When MgZn2O3 [#44] (gap: name QSGW with the vertex gap 4.802 direct_gap 4.802, wavelength: 222) is calculated with r2SCAN, the linear absorption coefficient at a wavelength of 222 nm is 14.38 per μm and the calculated Kane parameter E_p for the transition across the lowest direct bandgap is 1.70 eV.